Pd<sub>2</sub>CsP<sub>2</sub> [Cmcm] was studied in GGA-PBEsol, where its heat of formation equals -0.58 eV per atom.
orthorhombic dicobalt phosphide was studied in r²SCAN, where its density equals 7.75 g/cm³, its decomposition energy (negative if stable) equals 50 meV per atom, its cohesive energy equals 4.69 eV per atom and its DOS at E<sub>F</sub> equals 0.26 per eV per atom. Measurements on it find a density of 7.5 g/cm³ (C23).
Within r²SCAN, AlP<sub>2</sub>O<sub>5</sub>N [F222] is found to have a heat of formation of -2.23 eV per atom.
Within GGA-PBEsol, Be<sub>2</sub>LaH<sub>7</sub> [Cm] is found to have a calculated smallest valence-to-conduction band separation at the same k-point of 2.45 eV.
monoclinic cesium tin trichloride was studied in PBEsol, harmonic, where its softest optical mode frequency at q = 0 in GGA-PBEsol (negative if unstable) equals 11 1/cm, its PBEsol maximum zone-center phonon frequency without the nonanalytic term equals 266 1/cm, its lowest cell-doubling zone-boundary phonon frequency from PBEsol (imaginary frequencies given as negative) equals 7 1/cm, its largest imaginary phonon frequency from PBEsol (shown as negative, 0 if none) equals 0 1/cm, its maximum phonon frequency (PBEsol) equals 279 1/cm and its average phonon frequency (PBEsol) equals 101 1/cm.
BiY<sub>2</sub>O<sub>3</sub>Br<sub>3</sub> [C2/m] was studied in r2SCAN+rVV10, where its heat of formation equals -2.61 eV per atom.
ordered Cs<sub>0.5</sub>Rb<sub>0.5</sub>H [R-3m] was studied in r2SCAN+rVV10, where its heat of formation equals -0.28 eV per atom.
Within r2SCAN+D4, antimony telluroiodide [C2/m] is found to have a calculated band-gap energy of 0.96 eV. Measurements on SbTeI (phase not stated) find an optical gap of 1.28 eV (in the basal plane, E perpendicular to c).
Within PBEsol+DMFT at 600 K with a fixed double counting, paramagnetic, VFeNiZn [F-43m] (double counting: fixed, kelvin: 600) is found to have a charge gap of the paramagnetic DMFT solution of 0.0 eV, a DMFT mass enhancement of 1.7, an electronic specific heat coefficient γ per formula unit from dynamical mean-field theory of 18.9 mJ/(mol K²), a largest long-lived local moment along one axis in paramagnetic DMFT of 0.7 μB and a largest instantaneous local magnetic moment along one axis from DMFT of 1.88 μB.
Ga<sub>4</sub>NiY [Cmcm] was studied in r²SCAN, where its cell volume per atom equals 16.8 Å³ per atom.
ilmenite-type lithium tantalate was studied in r²SCAN, where its heat of formation equals -2.90 eV per atom. As measured, LiTaO3 (hexagonal, R3c) has a formation enthalpy of -1419.2 kJ/mol (298 K).
Within r²SCAN, Gd<sub>3</sub>CNH<sub>2</sub> [R3m] is found to have a heat of formation of -0.89 eV per atom.